Calculated properties

The reaction 1/2 Cl2(g) → Cl(surface) on Cl-covered 4H-SiC(11-20) (bare starting surface, 1.9 Cl nm⁻²) (surface unit cell of 1.07 nm²) was studied in r²SCAN+rVV10 (remark: this method missed its lab check on metals), where its ΔE_r averaged over coverage from 0 to this value equals -2.47 eV. aqueous Ge–N bond cleavage by H2O in GeF3-NHGe(OH)3 (oxidized Ge nitride surface cluster) (associative pathway in pure water, 3 extra explicit H2O) was studied in PBE0-D3(BJ)/SMD//B3LYP-D4 (remark: this method missed its lab check; no saddle was found, so a constrained structure stands in for it), where its free energy of the Ge–O bond-forming transition state TS1 relative to the isolated reactants at 25 °C equals 12.9 kJ mol⁻¹. Within DFT-r2SCAN, interstitial Li at the threading mixed (a+c) dislocation in AlN (P63mc) (Burgers vector b = 1/3⟨11-23⟩, ξ ∥ [0001], glide plane (1-100), most stable core structure found, defect spacing of 10.0 Å along the dislocation line) is found to have a nearest-neighbor distance of Li at the dislocation core, charge state 0 of 1.87 angstrom, a Löwdin charge on Li at the dislocation core in charge state 0 of 0.80 e, a Hirshfeld magnetic moment of Li at the dislocation core in charge state 0 of 0.02 μB, a distance of the lowest-energy site from the dislocation core centre, charge state 0 of 4.0 angstrom and an excess Voronoi cell volume in the defect-free core at its preferred segregation site (charge state 0) of 9.1 %. Mg-Hf co-doped h-BN-like AlN (16.7% Mg, 16.7% Hf of cation sites), constrained to be planar (wz (0001) in-plane lattice, ε_∥ = +2%, 1 SQS, Al32Mg8Hf8N48) was studied in HSE06 on r²SCAN+rVV10 geometries (remark: this method missed its lab check), where its calculated electronic band gap (counting any defect levels) equals 1.99 eV. Within DFT-r2SCAN, an O atom (bonded to 4 Zn; 2.74 Å from the defect) at interstitial H (charge -1; as H on metal; nearest metals Zn at 1.6 Å, Zn at 1.9 Å, Zn at 2.1 Å, Zn at 3.0 Å and Zn at 3.1 Å) in amorphous In-Zn mixed oxide with a molar In-to-Zn ratio of 1:5 (remark: such values missed their lab check; a learned potential made the glass; usually not the lowest form at this charge; the sign means little, as η is near 1) is found to have an electric quadrupole coupling constant C_Q of the O-17 nucleus of 1.17 MHz and an EFG tensor asymmetry of 0.95. Within r²SCAN with HSE06 band edges, a Bi dopant on a La site (BiLa) in rhombohedral AlLaO3 (remark: spin-orbit coupling matters here, and is left out; r2SCAN misplaces the host's 4f levels; a less sure level; a charge may not be stable; the host's gap may be too narrow) is found to have a trap level E_t − E_v (0/-1) of 5.04 eV and a trap depth E_c − E_t (0/-1) of 0.28 eV. Within DFT-HSE06, O interstitial in low-density amorphous InGaZnO4 (5.53 g/cm³) (where the defect of charge 0 is a peroxide species, each O coordinated to Ga and In, the first at 1.94 and 2.19 Å, the second at 2.02 and 2.14 Å, respectively) (remark: a learned potential made the glass; not checked against measurements, and a related check on crystals missed; a single hole may be bound too weakly; one site in one model) is found to have a trap depth E_c − E_t (0/-1) of 0.59 eV, a trap depth E_c − E_t (-1/-2) of 1.66 eV, a trap level E_t − E_v (0/-1) of 1.81 eV and a trap level E_t − E_v (-1/-2) of 0.74 eV. Within DD-RSH-CAM, a Sc dopant on a Be site (ScBe) in wurtzite BeO (remark: this method missed its lab check) is found to have a maximum stable charge state, q_max of 1 e and a minimum stable charge state of -5 e. gaseous Si(vinyl)2 (name: divinylsilicon) was studied in binary-encounter-Bethe (BEB) theory on G0W0 levels//ωB97X-D3(BJ) (remark: this method missed its lab check), where its σ_max (total electron-impact ionization) equals 14.5 Å². Within RPBE//r²SCAN+rVV10, hydroxylated m-ZrO2(001) (7.5 bridging OH nm⁻²) after exchange of 0.9 OH nm⁻² for Cl (surface unit cell of 1.07 nm²) is found to have a ΔE_vac vs. the unmodified surface (referenced to the potential deep in the slab) of 0.33 eV. Within DFT-r2SCAN, a regular As–As bond with 2 extra F near the interface of As-terminated GaAs(001) capped by Al2O3 (depth 1.0 Å in the GaAs, upper As-terminated (001) face against Al2O3, interface 1) (remark: one site in one model; the passivant doesn't stay bonded at the defect; the defect moves or rebonds away from this site; not checked against measurements) is found to have an E_b relative to 2 free F atoms (positive if bound), at fixed charge q = -1 of 9.94 eV, an energy to remove 2 F atoms to the free-atom limit, Fermi level at the top of the GaAs valence band of 10.78 eV, a binding energy relative to 2 free F atoms (positive if bound), Fermi level at mid-gap of GaAs of 11.64 eV and a binding energy relative to 2 free F atoms (positive if bound), Fermi level at the CBM of GaAs of 12.49 eV. Within DFT-r2SCAN, a Ga atom (bonded to 5 O; 2.51 Å from the defect) at interstitial H (charge +1; as a hydroxyl; nearest metals Ga at 2.3 Å, Ga at 2.4 Å, Ga at 2.4 Å, Ga at 2.5 Å and Ga at 2.9 Å) in amorphous Ga2O3 (a-Ga2O3) (remark: not checked against measurements; a learned potential made the glass; without the cell's charged background, about 0.2 eV higher per unit of positive charge; with the core hole its sign may differ) is found to have an initial-state ΔBE(Ga 1s) vs. the Ga mean in the defect-free film of -0.02 eV and an initial-state Ga 1s core-level binding energy shift relative to the same atom in the defect-free structure of 0.32 eV. Within r²SCAN+rVV10, the reaction CH3* + H* → CH4(g) (recombinative desorption) at the two atoms of one dimer (Ga-CH3 and As-H) on otherwise clean GaAs(001) with the α variant of the centred 4×4 reconstruction (site: central dimer of a block, cell area: 1.28 nm²) (remark: not checked against measurements; the surface rearranged as it relaxed) is found to have an energy of reaction to the separated products of -0.23 eV, a ΔE_rxn (adsorbed products, before desorption) of -0.39 eV and a ΔE_des of the gaseous product of 0.16 eV. Within DFT-r2SCAN, a Ga atom (bonded to 4 O at 1.82 to 1.86 Å) (the 3rd highest in coupling of 4 such) in amorphous Ga-Zn oxide (Ga:Zn = 2:1) (defect-free, quenched sample 8) (remark: such values missed their lab check; a learned potential made the glass; the sign means little, as η is near 1) is found to have a ⁷¹Ga quadrupole coupling constant (C_Q) of -11.1 MHz and an EFG tensor asymmetry of 0.97. A C atom (in CH3Cl2Si; bonded to 3 H and Si) of reacted SiMeCl3 (split into CH3Cl2Si (on Ti) and Cl (on Ti)) on pristine TiN(100) (coverage = 0.86/nm2) was studied in PBEsol ΔSCF on r²SCAN+rVV10 geometries (remark: its lab check passed, but had no case like this; other products may be lower; the hole is probably overscreened in this small cell; a charge-transfer final state, so the main line may lie higher), where its C 1s binding energy (referenced to the Fermi level, calibrated to one measured line) equals 284.52 eV. Te-doped InN (P63mc, 1.39% of N sites substituted, 4.5×10²⁰ cm⁻³) (periodically repeated neutral dopants, lattice constants fixed at the undoped r2SCAN values) was studied in DFT-r2SCAN (remark: not checked against measurements), where its mean lattice strain Δa/a on cell relaxation equals 0.428 %, its stress-free strain along c equals 0.494 %, its basal-plane strain upon cell relaxation equals 0.394 % and its (Δa/a)/N_dopant equals 9.60 Å3. Within LC-ωPBE, a near-interface Si DB (back bonds to 2 Si + 1 O) in HfO2/SiO2/Si(001) model 2 (0.5 Å into the Si from interface 1, the upper (001) face of Si against SiO2, total charge 0, reaction: Si• + HF → Si-F + H) (remark: one path at one site in one model; the released atom ends up bonded, not free; an end point may not be fully relaxed; the reactants have a lower arrangement; not checked against measurements) is found to have an E_IS relative to neutral DB + HF(g) of -0.16 eV. monoclinic (P21/c) Hf0.75Zr0.25O2 with Ge on 6.25% of the cation sites (stress-free, one quasi-random Hf23Zr7Ge2O64 cell) was studied in r²SCAN+rVV10, where its average effective coordination number of Ge equals 5.6, its average bond distance of Ge to its bonded neighbors equals 1.925 angstrom, its average effective coordination number of Hf equals 6.5, its average bond distance of Hf to its bonded neighbors equals 2.119 angstrom, its average effective coordination number of Zr equals 6.6 and its average bond distance of Zr to its bonded neighbors equals 2.128 angstrom. Within transition-state theory on HSE06-D3(BJ) on r²SCAN+rVV10 geometries, one H guest atom on free-standing monolayer 1H-WSe2 with a top-and-bottom pair of V_Se (closest possible) (remark: not checked against measurements; only between two bound sites, not for getting free; rough, by a factor of ten or more; no tunnelling) is found to have a log10 of the rate constant in s⁻¹ for crossing the barrier through the sheet from the landing site at 25 °C of 3.6 and a log10 of the rate constant in s⁻¹ for crossing the barrier through the sheet from the landing site at 400 °C of 8.9. substitutional O on an As site near the Al2O3/In0.5Ga0.5As(001) interface with As-terminated In0.5Ga0.5As (7.3 Å from interface 1 toward the In0.5Ga0.5As bulk, top As-terminated (001) In0.5Ga0.5As/Al2O3 boundary, bonds to 2 Ga + 2 In) was studied in HISS (remark: one site in one model; the same calculation in HSE06 missed its lab check), where its (+1/-1) charge transition level above the VBM of In0.5Ga0.5As equals 0.82 eV. Ru/Si-terminated CsCl-type RuSi(110) precovered with 14.4 Si per nm², with Si3H8 adsorbed (0.97 nm² surface supercell) was studied in RPBE//rev-vdW-DF2 (remark: the same calculation in rev-vdW-DF2 missed its lab check on clean surfaces; an adsorbate has partly split; it may split as it lands; the clean surface was searched harder than the layer; it binds differently on the clean surface), where its E_ads − E_ads(clean surface), positive if weaker equals 2.65 eV. A Br dopant on an O site (BrO) in YAG (Al5O12Y3) (Ia-3d) was studied in DD-RSH-CAM (remark: a lower state may be missing; this method missed its lab check on levels), where its zero-phonon line for electron capture in charge state +2 equals 5.73 eV, its Franck-Condon shift d_FC for capture of an electron by a center of charge +2 equals 1.47 eV, its mean energy of the phonons coupled to electron capture by a center of charge +2 equals 67 meV, its classical ΔE_b for nonradiative electron capture at charge +2 equals 3.09 eV, its PL peak position for radiative electron capture by the +2 charge state equals 4.26 eV and its PL FWHM (300 K, electron capture, initial charge +2) equals 0.80 eV. Within DFT-r2SCAN, O-vacancy defect near the interface between HfO2 and GaN(0001) (3.9 Å inside the a-HfO2 layer, measured from interface 2 with the N-face (000-1) of GaN, site bonded to 4 Hf atoms) (remark: one site in one model; a metastable level in HSE06; the same calculation in HSE06 missed its lab check) is found to have a (+1/0) charge transition level above the VBM of GaN of 2.16 eV. Within DFT-r2SCAN, an O atom (bonded to 2 Ga and 1 Zn; 3.35 Å from the defect) at an O vacancy (charge +2; the missing O was bonded to 1 In, 2 Ga and 1 Zn; nearest metals In at 2.2 Å, Ga at 2.3 Å, Ga at 2.3 Å, Zn at 2.4 Å and Ga at 3.2 Å) in amorphous mixed oxide of indium, gallium and zinc in the atomic proportions 1:2:1 (remark: not checked against measurements; a learned potential made the glass; includes a lasting rearrangement of the glass; without the cell's charged background, about 0.2 eV higher per unit of positive charge; with the core hole its sign may differ) is found to have an initial-state ΔBE(O 1s) vs. the O mean in the defect-free film of 0.08 eV and an initial-state O 1s core-level binding energy shift relative to the same atom in the defect-free structure of -0.04 eV.